formula & space group & case & theory & typical Ti–Ti NN distance [Å] & typical nearest-neighbor distance from Ti to Sc [Å] & typical nearest-neighbor distance from Ti to Al [Å] & typical Sc–Sc NN distance [Å] & typical nearest-neighbor distance from Sc to Al [Å] & typical Al–Al NN distance [Å] \\
\hline
Al3Sc & Pm-3m & randomly placed Ti atoms on Sc sites, 2.9 per 100 lattice sites, or 12% of the Sc sites & DFT-PBEsol & 5.10 & 4.05 & 2.82 & 4.04 & 2.86 & 2.86 \\